Calculated properties

Compound	Case	Theory	Remark	Shortest Mn-Mn internuclear distance in the cluster [Å]	Closest contact with a surface O atom [Å]	Total Bader charge of the cluster [e]	net spin magnetization of the cluster by Hirshfeld partitioning [Bohr magnetons]	Binding energy of the cluster to the surface, relative to the free cluster in the same frozen geometry (positive if bound) [eV]
a 5-atom Mn cluster on TiN(111), with a full layer of O in the places of the next N	lowest heaped or upright form	r2SCAN+rVV10	an idealized termination	2.62	2.04	3.63	5.2	8.34